Simulation summary

| crystal | symmetry | functional | modulus of elasticity in shear [GPa] | Young's modulus E [GPa] |
|---|---|---|---|---|
| Ni2P | P-62m | DFT (r2SCAN) | 42 | 119 |